First-principles data

Q: What does DFT-HSE06 give for terbium orthoniobate (space group C2/m) (remark: 4f levels left out)?
A: The computed lowest direct bandgap is 5.47 eV.

Task: estimate the r²SCAN+U with independent particles and HSE06's gap, at 589 nm result for Ba8Mn13Pd3O40 (space group P2/m) (gap: HSE06, wavelength: 589, thickness: 500).
Answer: refractive index at 589 nm (for photon energies below the direct gap) 2.41 and optical birefringence at λ = 589 nm (provided ħω is below the direct bandgap) 0.246

Task: estimate the r²SCAN+rVV10 result for Cs3CuZn2As3 (space group P-62m) (no spin).
Answer: E_form -0.47 eV atom⁻¹

Q: What does r²SCAN+rVV10 give for Y3SiTe6 (space group P2/m)?
A: The cell volume per atom is 33.9 Å3/atom.

Q: What does r²SCAN+U+rVV10 give for MgMnWBr7 (space group P2)?
A: The magnetization M is 0.00 μB per atom.

Q: What does DFT-r2SCAN give for ScTi6Ge (space group P-6m2)?
A: The E_form is -0.09 eV atom⁻¹.

Task: estimate the DFT-r2SCAN result for Hg2CdO2(SeO4) (space group P-1).
Answer: magnetization M 0.00 μB per atom

Q: What does DFT-PBE give for ScNbMn2Ge2 (space group Pmn2_1)?
A: The calculated density is 6.89 g/cm^3, the ΔE vs. competing phases is 40 meV/atom, the crystal binding energy relative to isolated atoms is 4.84 eV atom⁻¹ and the Fermi-level density of states is 0.54 per eV per atom.

Q: What does DFT-r2SCAN give for CsVWO6 (space group P2_1/m)?
A: The computed band-gap energy is 0.51 eV.

Q: What does r²SCAN+U give for LiAlCr4O8 (space group F-43m)?
A: The computed lowest direct bandgap is 3.17 eV.

Task: estimate the r²SCAN+U result for LiFeSi2O6 (space group P2_1).
Answer: calculated density 1.82 g/cm^3 and ΔE vs. competing phases 127 meV/atom

Task: estimate the DFT-r2SCAN result for NaMo2OF5 (space group C2).
Answer: E_form -2.42 eV atom⁻¹